First-principles data

Sr$_{4}$PI$_{5}$ (C2/m, No. 12)
functional: hybrid DFT (HSE06)
calculated band gap E$_{g}$: 2.76 eV

epsilon-Ag$_{3}$Sn (Pmmn, No. 59)
functional: DFT (PBEsol)
calculated band gap E$_{g}$: 0.00 eV
measured: band gap = 0 eV (a metal, no gap)

epsilon-iron monosilicide (P2$_{1}$3, No. 198)
functional: r²SCANh
calculated band gap E$_{g}$: 0.22 eV
measured: band gap = 0.06 eV (ε, B20)

ordered CdTe0.25Se0.25S0.5 (I-4, tetragonal)
functional: hybrid DFT (HSE06)
calculated band gap E$_{g}$: 1.68 eV

LaHfSbO6 (P312)
functional: hybrid DFT (HSE06)
calculated band gap E$_{g}$: 5.23 eV

LiCa$_{3}$SbO$_{6}$ (R$\bar{3}$c, No. 167)
functional: hybrid DFT (HSE06)
calculated band gap E$_{g}$: 5.48 eV

Sc$_{2}$RuAl$_{3}$ (P6$_{3}$/mmc, No. 194)
functional: DFT (r2SCAN)
calculated band gap E$_{g}$: 0.00 eV

CoIn7Ga8Al16O48 (C2)
functional: hybrid DFT (HSE06)
calculated band gap E$_{g}$: 2.09 eV

Heusler Ru2TiSn (Fm-3m)
functional: hybrid DFT (HSE06)
calculated band gap E$_{g}$: 0.67 eV

BaTiN2 (P4/nmm)
functional: hybrid DFT (HSE06)
calculated band gap E$_{g}$: 1.74 eV

InGa$_{3}$Al$_{8}$P$_{12}$ (P1, No. 1)
functional: B3LYP
calculated band gap E$_{g}$: 2.98 eV

Cr$_{2}$UO$_{6}$ (P$\bar{3}$1m, No. 162)
functional: r²SCAN+rVV10
calculated band gap E$_{g}$: 0.88 eV